We ran PBE0-D3(BJ) on r²SCAN+rVV10 geometries on one Cl2 molecule in amorphous phase of SiO2 (lowest-energy site in one cell, centered 3 Å from the nearest atom of the pristine glass, shortest contact Cl–O 2.80 Å) (remark: not checked against measurements; a learned potential made the glass) and found that its solution energy (from the free gas, negative if bound) is -0.37 eV. When Fe at an interstitial site (Fe_i) in rhombohedral ZnInGaO4 (indium gallium zinc oxide) (space group R3m, no. 160) is calculated with r²SCAN with HSE06 band edges (remark: a lower state may be missing; the guest may have taken a host atom's site; less sure for a partly filled d or f shell; an unsure finite-size correction; the host's gap may be too narrow), the transition level above valence band (+3/+2) is 2.16 eV and the transition level below conduction band (+3/+2) is 0.87 eV.